Computed values

HfTeSCl₂ in Cm; LDA (remark: doubtful: it includes the strain energy of another functional's geometry); enthalpy of mixing ΔH_mix from the C2/m end members HfS₂Cl₂ and HfTe₂Cl₂ 1.661 meV/atom